[HSE06+D3] Cu2HfCl6 (copper hafnium chloride) (R-3, rhombohedral): net spin moment = 0.00 Bohr magnetons per atom
[r2SCAN] RbLuO2 (R-3m), (10-14) surface: ionization energy = 3.49 eV
[r2SCAN] Ca3WO6 (calcium tungsten oxide) (R3, rhombohedral): E_f = -3.05 eV per atom [lab value: Ca3WO6 (P21/c): formation enthalpy -2930.5 kJ/mol (298 K)]
[r2SCAN] PdSbO4 (I4_1md, tetragonal): density ρ = 6.99 g/cc, signed distance to the hull of all other phases (positive above) = -2 meV/atom, cohesive energy (E_coh) = 4.05 eV per atom, DOS at EF = 0.12 per eV per atom
[r2SCAN] intermetallic Ni2CuIn6 (I4/mmm, tetragonal): average volume per atom = 19.9 Å^3/atom
[r2SCAN] CaYSc4O8 (calcium yttrium scandium oxide) (P2_1/m, monoclinic): average volume per atom = 11.7 Å^3/atom
[r2SCAN] intermetallic Ru2ZrAl (Fm-3m, cubic): weighted surface energy γ̄ (Wulff shape) = 2.30 J/m², flatness of the equilibrium crystal shape = 1, elongation of the Wulff polyhedron = 1, equilibrium crystal shape (ECS) sphericity Ψ = 0.96, E_f of a 5 nm nanoparticle = -0.464 eV per atom
[r2SCAN+rVV10] LiAg2VS4 (I-4), (101) surface: E_surf = 0.42 J/m²